First-principles data

compound; symmetry; system; theory; remark; result
perovskite barium metastannate; -; -1% biaxial strain parallel to (111); rigid-ion Morse (force field); -; "strain energy 2.845 meV/atom; mean in-plane normal stress in the tension-positive convention -3.296 GPa"
trigonal ordered MoS1.5Se0.5; P3m1, No. 156; -3% axial strain in the [1-100] direction; DFT-LDA; doubtful: it includes the strain energy of another functional's geometry; strain energy 5.102 meV/atom
rock salt scandium(III) nitride; Fm-3m, No. 225; +2.4% biaxial strain parallel to (001); WC; -; "strain energy 17.72 meV/atom; mean in-plane normal stress in the tension-positive convention 9.765 GPa"
monoclinic AlAs6Ga3In2; Cm, No. 8; -2% axial strain in the [100] direction; PET-OMat-S (machine-learned potential); -; "strain energy 3.188 meV/atom; uniaxial stress (tension positive) -1.979 GPa"
monoclinic Hf5N5O2; C2/m, No. 12; -0.8% biaxial strain parallel to (001); PET-OMat-S (machine-learned potential); -; "strain energy 2.509 meV/atom; mean in-plane normal stress in the tension-positive convention -4.327 GPa"
rhombohedral Sb; R-3m; +2% biaxial strain in the (0001) plane; MACE-MPA-0 (machine-learned potential); -; "strain energy 4.932 meV/atom; mean in-plane normal stress in the tension-positive convention 1.220 GPa"
cubic Ca2HgSb; Fm-3m, No. 225; +2% biaxial strain parallel to (111); PET-OMat-S (machine-learned potential); -; "strain energy 4.134 meV/atom; mean in-plane normal stress in the tension-positive convention 1.147 GPa"
monoclinic Al2InN6Sc2Y; C2, No. 5; -1.6% axial strain in the [010] direction; PET-OMAD-S (machine-learned potential); -; "strain energy 3.283 meV/atom; uniaxial stress (tension positive) -5.930 GPa"
rhombohedral Ac4Ge2HgLi; R-3m, No. 166; +1% axial strain in the [0001] direction; PET-MAD-S 1.6 (machine-learned potential); -; "strain energy 0.566 meV/atom; uniaxial stress (tension positive) 0.456 GPa"
trigonal Mg2SiO4 (dimagnesium silicate); P-3m1, No. 164; -1.5% biaxial strain parallel to (10-10); rigid-ion Morse (force field); -; "strain energy 3.553 meV/atom; mean in-plane normal stress in the tension-positive convention -3.543 GPa"
tetragonal HfO6Pb2Ru; I4/m, No. 87; -2.4% biaxial strain parallel to (110); DFT (PBEsol); doubtful; strain energy 20.85 meV/atom
Hg2Cd2SeSTe2; Pmm2; +0.5% biaxial strain in the (001) plane; DFT-LDA; -; "strain energy 0.173 meV/atom; mean in-plane normal stress in the tension-positive convention 0.219 GPa"
rock-salt MgSe; Fm-3m; -0.75% uniaxial strain along [110]; PET-OMat-S+D3(BJ) (machine-learned potential); -; "strain energy 0.416 meV/atom; uniaxial stress (tension positive) -0.865 GPa"
SnPbSeTe; P4/mmm; +3% uniaxial strain along [001], other dimensions held; DFT (PBEsol); -; "strain energy 9.758 meV/atom; uniaxial stress (tension positive) 3.292 GPa"
tetragonal ordered PbS0.2Te0.8; I4/mmm, No. 139; (001) biaxial strain, ε_∥ = +2%, ε_⊥ = 0; DFT (PBEsol); -; "strain energy 9.571 meV/atom; mean in-plane normal stress in the tension-positive convention 2.288 GPa"
monoclinic GeN8Si4Zr; Pm, No. 6; (001) biaxial strain, ε_∥ = -3.6%, ε_⊥ = 0; MACE-MPA-0 (machine-learned potential); -; "strain energy 43.05 meV/atom; mean in-plane normal stress in the tension-positive convention -17.21 GPa"